Computed values

Crystal, Space group, Case, Method, Ionisation energy [eV]
La3SbO7, Cmcm, "(110) surface, ending in half a plane of O over O, from the bulk band edges", r2SCAN, 5.6
(103) triclinic C9H7BrCuN3O2 surface, "P-1, triclinic", "top layer 2 H, then CuH, from the bulk band edges", HSE06, 5.3
(100) half-Heusler ThPtSn surface, -, "top layer half a layer of Pt, then ThSn, from the bulk band edges", HSE06, 4.4
(110) monoclinic CaMg2F6 surface, "C2/m, monoclinic", "top layer F, then F and Mg, from the bulk band edges", r2SCAN, 9.2
(100) tetragonal Ru2Ge3 surface, "P-4c2, tetragonal", "top layer Ge, then Ge and 2 Ru, from the bulk band edges", r2SCAN, 4.6
(101) tetragonal K2FeP2O7 surface, "P-421m, tetragonal", "top layer half a layer of O, then K, half a layer of O and PO, from the bulk band edges", HSE06, 5.2
monoclinic SRO (SrRuO3), "Cm, monoclinic", "(110) surface plane, top layer Sr, then O and 2 O, from the bulk band edges", HSE06, 4.8
ziesite (copper pyrovanadate), -, "(011) surface plane, top layer O, then O and 3 O, from the bulk band edges", HSE06, 9.0